## W diffusion along the coincidence interface of Rh(111) with Si-terminated 3C-SiC(111), matched at 4:3 surface cells, rotated by 30°, SiC strained by 0.7% and 0.7%
PBEsol results
remark: the same calculation in r2SCAN missed its lab check; an idealized interface
segregation energy, E_seg, with respect to the most stable bulk site in Rh (negative for attraction): -0.07 eV

## Sn on Ti's site in amorphous Ti35Al15N50, mean over sites
r2SCAN results
remark: not checked against measurements; a learned potential made the glass; some hops don't start from their lowest state; some hops end in hardly any well; sites were chosen for an easy hop of the host's atom
barrier to jump into a neighbouring Ti vacancy: 0.69 eV

## CH₃OH* dissociation to CH₂OH* + H* on C₆H₆/Mo(321) with 1.2 C₆H₆ species/nm², lateral cell area: 1.67 nm²
optB88-vdW//rev-vdW-DF2 results
remark: the same calculation in rev-vdW-DF2 missed its lab check on clean surfaces' barriers; any barrier to entering the layer is left out
transition-state energy referenced to the vapor-phase reactant: -0.29 eV

## model 2 of an amorphous SiO₂ film on amorphous InGaZnO₄, added N atom (bonded to 2 O at 1.33 Å and 1 Ga at 2.23 Å; 3.4 Å into the amorphous InGaZnO4 from the interface) at N on O's site with added H (charge +5; spin moment 1 μB; 0.9 Å into the amorphous InGaZnO4 from the interface) in a stack
HSE06 results
remark: one small model of the interface; includes a wider rearrangement of the stack; an unsure alignment; atoms move off their sites
IAO partial charge on N in the ground state: 0.14 e

## bixbyite indium(III) oxide (space group Ia3̄), Al_In-Mo_In complex, most stable configuration of each charge state
HSE06 results
remark: its two charges lie on unlike sites or axes; not checked against measurements
E(+3/+2) - E_VBM: 1.63 eV

## InGaZnO₄ (amorphous), O atom (bonded to 3 In; 3.89 Å from the defect) at an O vacancy (charge +2; the missing O was bonded to 1 In, 1 Ga and 2 Zn; nearest metals Zn at 2.2 Å, Zn at 2.4 Å, Ga at 2.5 Å, In at 2.6 Å and Ga at 3.5 Å)
r2SCAN results
remark: not checked against measurements; a learned potential made the glass; without the cell's charged background, about 0.2 eV higher per unit of positive charge; with the core hole its sign may differ
initial-state O 1s core-level binding energy shift relative to the O average in the defect-free film: 0.36 eV
defect-induced initial-state shift in the O 1s binding energy of the same atom: 0.22 eV

## an extra Rh atom in amorphous silicon oxycarbide with 9% C and no H, charge 0, mean over cells
r2SCAN results
remark: the glass is a bond-switching model
Bader charge of Rh in the initial state of the migration: -0.31 e
M_tot (initial state of migration): 1 μB
Rh nearest-neighbor distance before migration: 2.09 Å
elastic strain energy of the glass network at the start of migration: 3.59 eV

## sinoite (disilicon dinitride oxide), point defect Co_Si, charge -2, spin 3/2, about C1 symmetry, nucleus: N with 2 Si at 1.65 Å and 1 Co at 1.96 Å, 1.96 Å from the atom with the most spin, the higher in isotropic coupling's size of 2 such
DD-PBE0 on HSE06 geometries results
¹⁴N isotropic hyperfine coupling constant: 4.88 MHz
¹⁴N dipolar HFCC A_dip (A∥ = A_iso + 2A_dip): 0.80 MHz
quadrupolar coupling constant C_Q for nitrogen-14: -1.26 MHz
atomic spin population (Voronoi partitioning): 0.050 electrons